With PBEsol, we obtain for Ag₃Pt (Pm-3m, cubic) (remark: doubtful) a density of states within about 0.4 eV of the Fermi level of 0.305 states/eV per atom. With PET-OMAD-S (machine-learned potential), we obtain for ZrRu₂Ge₂ (I4/mmm, tetragonal) a shear modulus (Hill average) of 50.01 GPa, a Young's modulus (Hill average) of 136.8 GPa, an elastic constant C11 of 227.7 GPa, an elastic constant C12 of 131.9 GPa, an elastic constant C13 of 144.3 GPa and an elastic constant C33 of 256.8 GPa.